Calculated properties

rhombohedral In$_4$Ir$_2$Mg [R$\bar{3}$m] was studied in DFT-r2SCAN, where its imaginary dielectric function ε$_2$ (interband only) at 3 eV equals 7.3 and its imaginary dielectric function ε$_2$ (interband only) at 5 eV equals 4.8.

tetragonal CuGeNb [I4/mmm] was studied in DFT-r2SCAN, where its imaginary dielectric function ε$_2$ (interband only) at 3 eV equals 17 and its imaginary dielectric function ε$_2$ (interband only) at 5 eV equals 10.